Simulation summary

crystal & space group & system & theory & remark & surface energy per unit area [J/m²] & lab value \\
\hline
α-Tl & - & (11$\bar{2}$0) surface plane, 6.9 Å thick layer & PBE & doubtful: it includes the strain energy of another functional's geometry & 0.3 & Tl (phase not stated): mean surface energy = 0.562 J/m² (525 to 559 K) \\
h-ScN & P63/mmc & (11-20) surface, 9.2 Å film & PBE & - & 1.4 & - \\
AuPd$_{2}$ & Cmcm & (001) surface plane, 7.9 Å thick layer & MACE-MPA-0 (machine-learned potential) & - & 1.4 & - \\
HfZrO4 & Pmmn & (100) surface, 3.6 Å film & MACE-MPA-0 (machine-learned potential) & - & 0.8 & - \\
HfTaC2 & R-3m & (11-20) surface, 4.8 Å film & MACE-MPA-0 (machine-learned potential) & - & 3.1 & - \\
AgLi$_{3}$ & P6$_{3}$/mmc & (0001) surface plane, 9.3 Å thick layer & RPBE & doubtful: it includes the strain energy of another functional's geometry & 0.5 & - \\
ScTaGaAl & Pmm2 & (110) surface, 4.7 Å film & PBE & doubtful: it includes the strain energy of another functional's geometry & 1.4 & - \\
NbTaN & P4/nmm & (100) surface plane, 6.3 Å thick layer & PET-OMat-S (machine-learned potential) & - & 2.1 & - \\
ordered Zr$_{0.5}$Ti$_{0.5}$N & R$\bar{3}$m & (11$\bar{2}$0) surface plane, 6.3 Å thick layer & PET-OMAD-S (machine-learned potential) & - & 2.9 & - \\
GaAl$_{2}$P$_{2}$As & Imm2 & (010) surface plane, 17.6 Å thick layer & PET-OMAD-S (machine-learned potential) & - & 1.0 & - \\
Ni$_{4}$MgS$_{6}$ & R$\bar{3}$ & (0001) surface plane, 16.0 Å thick layer & MACE-MPA-0 (machine-learned potential) & - & 0.9 & - \\
SrZn2Sb2 & P-3m1 & (11-20) surface, 6.7 Å film & PBEsol & - & 0.5 & - \\